DFT results

r2SCAN+rVV10 predicts that an unsupported (100) nanosheet comprising 6 cationic layers of m-HfO$_2$ (P21/c) (at -3% biaxial strain, bare) (remark: not checked against measurements) has a cation layer 1 effective coordination number (layers numbered from the surface, mean of top and bottom) of 5.5, a cation layer 2 effective coordination number (layers numbered from the surface, mean of top and bottom) of 6.8 and a cation layer 3 effective coordination number (layers numbered from the surface, mean of top and bottom) of 6.8.
r2SCAN+rVV10 predicts that an isolated slab with 2 metal-atom layers built from bulk non-polar Pbcn ZrO$_2$ in the (001) orientation (indexed on a 5.0 × 5.6 × 5.2 Å cell, bare) (remark: not checked against measurements; the Pbcn crystal isn't quite a minimum; the film left that phase as it relaxed, and what it became depends on the search) has a cation layer 1 effective coordination number (layers numbered from the surface, mean of top and bottom) of 4.9.
r2SCAN+rVV10 gives an unsupported (001) nanosheet comprising 8 cationic layers of m-Hf$_{0.5}$Zr$_{0.5}$O$_2$ (P21/c) (Hf and Zr in alternate planes, in-plane lattice relaxed, with areas as cut, bare) (remark: not checked against measurements) an effective coordination number in cation layer 1, counted from the surface with the higher vacuum level of 4.9, an effective coordination number in cation layer 2, counted from the surface with the higher vacuum level of 6.2, an effective coordination number in cation layer 3, counted from the surface with the higher vacuum level of 6.5, an effective coordination number in cation layer 4, counted from the surface with the higher vacuum level of 6.6, an effective coordination number in cation layer 5, counted from the surface with the higher vacuum level of 6.6 and an effective coordination number in cation layer 6, counted from the surface with the higher vacuum level of 6.5.
r2SCAN+rVV10 predicts that a free-standing (001) film of 6 cation layers cut from brookite (Pbca) TiO2 (indexed on a 9.2 × 5.4 × 5.1 Å cell, with 2 × (O replaced by 2 F) on each face per 50 Å² cell) (remark: not checked against measurements) has an effective coordination number in cation layer 1, counted from the surface with the higher vacuum level of 4.8, an effective coordination number in cation layer 2, counted from the surface with the higher vacuum level of 5.7, an effective coordination number in cation layer 3, counted from the surface with the higher vacuum level of 5.8, an effective coordination number in cation layer 4, counted from the surface with the higher vacuum level of 5.7, an effective coordination number in cation layer 5, counted from the surface with the higher vacuum level of 5.6 and an effective coordination number in cation layer 6, counted from the surface with the higher vacuum level of 4.7.
r2SCAN+rVV10 predicts that a freestanding (10$\bar{1}$0)-oriented α-Al$_2$O$_3$ (corundum structure, R$\bar{3}$c) film 4 cation layers thick (indexed on a 4.8 × 4.8 × 13.0 Å cell, bare) (remark: not checked against measurements; the film left that phase as it relaxed, and what it became depends on the search) has a cation layer 1 effective coordination number (layers numbered from the surface, mean of top and bottom) of 3.9 and a cation layer 2 effective coordination number (layers numbered from the surface, mean of top and bottom) of 4.7.